Q: What does r2SCAN molecular dynamics give for one impact of a neutral 25 eV Ar atom on β-Si3N4 (0001) with surface densities of 6.0 Si–H and 6.0 NH per square nanometre (0° off-normal, 0 K slab, initial line of flight 0.10 Å from H (0.6 Å above z = 0) and 0.53 Å from N (0.2 Å below), depth z positive into the slab from the outermost host atom) (remark: one trajectory, not a mean)?
A: The kinetic energy of the projectile (at 1.2 fs) is 25.03 eV, the kinetic energy of the projectile (at 7.1 fs) is 24.95 eV, the kinetic energy of the projectile (at 13 fs) is 23.97 eV, the kinetic energy of the projectile (at 19.8 fs) is 17.63 eV, the kinetic energy of the projectile (at 26.2 fs) is 9.62 eV and the kinetic energy of the projectile (at 28.6 fs) is 7.24 eV.

Q: What does r2SCAN molecular dynamics give for one impact of a neutral 25 eV Kr atom on H/Si(100)-(2×1) (two H per dimer, one on each atom) (at normal incidence onto a 0 K slab, aimed 0.1 Å from the highest Si, flight line 0.58 Å from H (1.4 Å above the top) and 0.10 Å from Si (at the top), depth below the top host atom, heights above it negative) (remark: one trajectory, not a mean)?
A: The kinetic energy of the projectile (at 1.3 fs) is 25.00 eV, the kinetic energy of the projectile (at 9.8 fs) is 24.88 eV, the kinetic energy of the projectile (at 18.5 fs) is 24.05 eV, the kinetic energy of the projectile (at 26.9 fs) is 21.96 eV, the kinetic energy of the projectile (at 36.6 fs) is 19.08 eV and the kinetic energy of the projectile (at 46.7 fs) is 11.03 eV.

Q: What does r2SCAN molecular dynamics give for one impact of a neutral 50 eV Ar atom on bare monoclinic HfO2(-111) (incident at 55° from the normal, on a line that passes 1.49 Å from O 0.6 Å below the top and 0.70 Å from Hf 0.9 Å below the top, slab at 0 K, depths below the host's highest atom, negative above it) (remark: one trajectory, not a mean)?
A: The kinetic energy of the projectile (at 0.8 fs) is 50.02 eV, the kinetic energy of the projectile (at 5 fs) is 50.03 eV, the kinetic energy of the projectile (at 9.2 fs) is 50.03 eV, the kinetic energy of the projectile (at 13.4 fs) is 50.01 eV, the kinetic energy of the projectile (at 17.6 fs) is 49.99 eV and the kinetic energy of the projectile (at 21.7 fs) is 49.97 eV.